Within LAK on r2SCAN geometries, a Ga atom (bonded to 4 O; 3.89 Å from the defect) at an O vacancy holding one H (charge -1; as H on metal; the missing O was bonded to 1 Ga and 3 Zn; nearest metals Zn at 2.0 Å, Ga at 2.2 Å, Zn at 2.5 Å, Zn at 2.5 Å and Zn at 2.7 Å) in amorphous InGaZnO$_4$ with a low mass density of 5.53 g cm⁻³ (remark: such values missed their lab check; a learned potential made the glass; it may ionize in a larger cell; metals trap two of the electrons, and in HSE06 such forms are almost never as stable as charge +1) is found to have a C_Q(⁷¹Ga) of 12.3 MHz.